With r²SCAN, we obtain for interstitial C next to a vacancy of Lu in LuSi (Cmcm) (in a hole beside the vacant site) (remark: probably only metastable against splitting into two defects) a relaxation volume V_rel calculated with a supercell of 192 lattice sites of 2.1 Å³, a shortest defect–Si distance of 1.95 angstrom, a C–vacancy-centre distance of 2.09 angstrom and a Bader charge on the C point-defect atom of -2.23 e.

With rev-vdW-DF2, we obtain for the step MoOCl₄* + H* → MoOCl₃* + HCl* on Si-terminated Mo₃Si(110) at a pre-existing H coverage of 14.8 per nm² (simulation cell of 1.35 nm² in the surface plane) (remark: the barrier may be too high, as the path starts above the reactants' lowest state; the layer rearranges into a higher form than its reference, and a lower one may exist; the barrier may be too low, as DFT didn't follow the whole path) a d(Mo–Cl) at the transition state for the bond being cleaved of 3.10 angstrom, a chlorine-hydrogen distance in the activated complex (bond being formed) of 1.46 angstrom, a magnitude of the imaginary frequency at the transition state in the rigid-slab approximation of 129 cm^-1, a net charge on the adsorbate at the saddle point (Bader partitioning) of -1.10 e and a zero-point energy contribution to the forward activation barrier of -0.09 eV.

With HSE, we obtain for Si at the Hf position complexed with the N interstitial in monoclinic hafnium oxide (P2₁/c) (charge +2, spin 1/2, about C1 symmetry, nucleus: O with 3 Hf at 2.05 to 2.13 Å, 2.51 Å from the atom with the most spin) (remark: the sign means little, as η is near 1) a ¹⁷O quadrupole coupling constant of 0.47 MHz and an EFG asymmetry parameter η of 1.

With rev-vdW-DF2, we obtain for Ir(C₂H₄)₂(C5H7O2) on NH-precovered Ir(211) (7.7 NH per nm²) (1.82 nm² cell, acac: acetylacetonate) a Bader charge on the adsorbate (net) of -0.03 e, an adsorbate-induced work function change of 0.05 eV and a highest-frequency harmonic mode of the adsorbate of 3104 cm^-1.

With r²SCAN, we obtain for ruthenium monosilicide (Pm3̄m) (under (112)[1̄1̄1] shear, all other stress components relaxed) a small-strain shear modulus of 128 GPa.

Calculations on Ge at the Si position complexed with Sn at the Si position in α-quartz silica (spin state with total moment 0 μB for defect charge 0 and 1 μB for defect charge -1) with r²SCAN (remark: the same atoms are lower as another defect; one vibration describes it poorly; such barriers missed their lab check, and real ones can be far lower) yield a ΔE_b for electron capture, q = 0 (classical, from potential energy curves along the configuration coordinate) of 0.01 eV, a nonradiative electron capture barrier in the Marcus approximation, charge state 0 before capture of 0.00 eV, a height of the crossing point above the initial-state minimum in the configuration coordinate diagram, hole capture at q = -1 of 2.35 eV and a Marcus hole-capture barrier, q = -1 of 1.69 eV.

With HSE06 on r2SCAN geometries, we obtain for an O atom (bonded to 1 In and 2 Ga; 2.93 Å from the defect) at an O vacancy (charge 0; the missing O was bonded to 2 Ga and 1 Zn; nearest metals Ga at 1.5 Å, Ga at 1.5 Å, Zn at 2.0 Å, Ga at 2.9 Å and Zn at 3.5 Å) in amorphous In-Ga-Zn oxide (In:Ga:Zn = 1:3:2) (remark: such values missed their lab check; a learned potential made the glass) a ¹⁷O quadrupole coupling constant (C_Q) of 4.78 MHz.

Calculations on the aqueous equilibrium [Ru(OH)4(H2O)2] + C2H8O7P2 ⇌ [Ru(C2H5O7P2)(OH)(H2O)2] + 3 H2O (ligand, in any protonation state: 1-hydroxyethane-1,1-diphosphonate) with ωB97M-V/C-PCM//B3LYP-D4 with no outer waters (remark: not checked against measurements, and ωB97M-V/SMD's mean absolute error on binding constants is 9.3 log units) yield a base-10 logarithm of the equilibrium constant at 25 °C of 17.3.

Calculations on one impact of a neutral 15 eV Ar atom on F-bearing amorphous Al₂O₃, rearranged (at the instant of maximum force on the projectile, normal incidence onto a 0 K slab, aimed 0.1 Å from the highest Al, flight line 0.84 Å from F (1.3 Å above the top) and 0.10 Å from Al (at the top)) with PBEsol on r2SCAN geometries (remark: not checked against measurements; one trajectory, not a mean; a learned potential made the glass) yield a potential energy U, with U = 0 for the slab at rest and the projectile infinitely far away of 3.94 eV.

Calculations on the reaction cyclo[CCH2CHCHCHCH2CH2CH]* → cyclo[CCHCH2CH2CHCHCHCH]* + H* on Al/Cu-terminated θ-CuAl2(101) with harmonic transition-state theory on rev-vdW-DF2 (remark: this method missed its lab check on barriers) yield a log10(k_1/s⁻¹), forward step, T = 200 °C of 2.7, a log10(k_1/s⁻¹), forward step, T = 300 °C of 4.5, a log10(k_1/s⁻¹), forward step, T = 400 °C of 5.8 and a log10 of the reverse rate constant in s⁻¹ at 300 °C, per site at unit coverages of 5.3.

With DLPNO-CCSD(T)/CBS//B3LYP-D4 plus ωB97M-V/SMD solvation, we obtain for Si–Si oxidation by HO₂⁻(aq) in silicon modeled as the Si(SiH₃)(OH)₂-SiH₃ cluster (+1 explicit H2O, [etchant] = 1 M, multi-step oxidation mechanism) (remark: this method missed its lab check; rough, as its top isn't a saddle; with so few waters the barrier may be far off) an activation free energy at 25 °C (largest rise from the reactants or any earlier minimum) of 29.4 kJ/mol and a log10 of the reaction rate per bond in 1/s from the Eyring equation at 25 °C with 1 M etchant of 7.6.

With rev-vdW-DF2, we obtain for Al(CH₃)₂ adsorbed on the Br-precovered (8.6 nm⁻²), Al/Sc-terminated Al₃Sc(111) surface (simulation cell of 1.16 nm² in the surface plane) (remark: this method missed its lab check on clean surfaces; the layer rearranges into a higher form than its reference, and a lower one may exist; an adsorbed state may be short-lived; it binds differently on the clean surface) an adsorption energy difference from the bare surface (positive if weaker) of 0.34 eV.

Calculations on a Ga atom (bonded to 4 O; 3.73 Å from the defect) at an O vacancy holding two H (charge +2; as one H on metal and a hydroxyl; the missing O was bonded to 1 In and 2 Ga; nearest metals Ga at 1.8 Å, Ga at 1.9 Å, In at 2.5 Å, Ga at 3.2 Å and Ga at 3.6 Å) in amorphous In-Ga-O with In:Ga = 1:5 with HSE06 on r2SCAN geometries (remark: such values missed their lab check; a learned potential made the glass) yield a ⁷¹Ga C_Q of 25.5 MHz.

With r2SCAN-D4/SMD//B3LYP-D4 with 12 explicit outer waters, we obtain for the dissociation of [Sc(C₄H₄O₆)(H₂O)₄]⁺ into [Sc(C₄H₃O₆)(H₂O)₄] and H⁺ in aqueous solution (ligand, in any protonation state: L-tartrate) (remark: the same calculation in ωB97M-V/SMD missed its lab check; the method's mean absolute error on like measurements is 2.6 log units) a −log₁₀ K_a (T = 25 °C) of 1.0.

With r2SCAN+rVV10//rev-vdW-DF2, we obtain for the dissociation step *MoO₂(CH₃)I → *MoO₂I + *CH₃ on the (111) facet of Mo (remark: the same calculation in rev-vdW-DF2 missed its lab check) an E_a from the adsorbed reactant of 0.04 eV.

Calculations on the reaction Co(Me-amd)2* → Co(CH3NC(CH2)NCH3)(Me-amd)* + H* on Si-terminated CoSi2(111) precovered with 6.1 I per nm² (1.49 nm² cell, Me-amd: N,N'-dimethylacetamidinate) with rev-vdW-DF2 (remark: this method missed its lab check on clean surfaces' barriers; an adsorbed state may be short-lived; the surface itself rearranges; the search may have missed a lower arrangement of the layer) yield an E_a from the adsorbed reactant of 2.04 eV.